Computed values

1. FrCuCm2S4 (space group Cmcm): r2SCAN+rVV10 electron effective mass m* 0.74 m_e
2. TiTaSi (space group P-62m): DFT-r2SCAN Ti–Si nearest-neighbor distance 2.46 Å, Ta–Si nearest-neighbor distance 2.70 Å
3. blue vitriol (CuSO$_4$·5H$_2$O): r2SCAN+U+rVV10 O 2p orbital occupancy per atom 5.0, occupied O 2p band centre relative to the VBM -3.62 eV
4. MnGaAm$_2$O$_6$ (space group P2$_1$/c, No. 14): r2SCAN+U average net Bader charge per Mn atom 1.80 e, average net Bader charge per Ga atom 1.98 e, average net Bader charge per Am atom 2.09 e, average net Bader charge per O atom -1.33 e